Computed values

Q: What does GGA-PBEsol give for Pb$_{Ga}$ (6-fold site) in InGaSb$_2$ [#8] (1-in-8 replacement)?
A: The average DOS within approximately ±0.4 eV of the Fermi level is 0.401 states/eV per atom.

Q: What does LDA give for Ga$_4$TeS$_3$ [#156] (remark: doubtful: the gap is so narrow that the bands may be crossed or inverted)?
A: The calculated energy band gap is 0.0 eV.

Task: estimate the vdW-DF-C09 result for the (100) face of AgCuS [#63] (thickness t = 7.8 Å).
Answer: electron affinity 4.0 eV

Task: estimate the GGA-PBEsol result for FeCoNi [P3m1].
Answer: average DOS within approximately ±0.4 eV of the Fermi level 1.259 states/eV per atom, spin polarization around the Fermi energy -44.33 % and maximum atom-resolved spin moment 2.303 μB

Q: What does r²SCAN give for neutral V$_{Sn}$ (next to 4 Ge) in SnGe [#164] (32-site supercell)?
A: The average DOS within approximately ±0.4 eV of the Fermi level is 0.159 states/eV per atom.

Q: What does CHGNet 0.3.0+D3(BJ) (machine-learned potential) give for a 2D form of 2H-PbI$_2$ (1 monolayer) (remark: without LO-TO splitting)?
A: The highest phonon wavenumber at q = 0 (without LO–TO splitting) is 91 cm⁻¹.

Q: What does r²SCAN give for a neutral Cr vacancy in Cr2O3 [R-3c] (40-atom cell)?
A: The net spin magnetic moment per cell is 0.000 μB and the maximum atom-resolved spin moment is 2.328 μB.

Task: estimate the GGA-PBEsol result for the (010) face of In$_2$AlPAs$_2$ [#44] (thickness t = 18.7 Å).
Answer: ionization potential (IP) 5.0 eV